DFT results

Q: What does r2SCAN on HSE06 geometries give for interstitial Al in wurtzite AlN [P63mc] (charge 0, spin 1/2, about Cs symmetry, nucleus: Al with 3 N at 1.89 to 1.94 Å and 1 Al at 2.30 Å, with the most spin) (remark: the isotropic part lacks core polarization)?
A: The isotropic ²⁷Al hyperfine coupling a is 169 MHz and the axial ²⁷Al hyperfine coupling b (A∥ = a + 2b) is 15.3 MHz.

Q: What does DD-PBE0 on HSE06 geometries give for an interstitial N atom in alpha-Al2O3 (charge +2, spin 1/2, about C1 symmetry, nucleus: Al with 6 O at 1.81 to 2.03 Å, 2.55 Å from the atom with the most spin) (remark: a lower, rearranged state exists; the isotropic part lacks core polarization)?
A: The isotropic ²⁷Al hyperfine coupling a is 26.6 MHz and the axial ²⁷Al hyperfine coupling b (A∥ = a + 2b) is 2.62 MHz.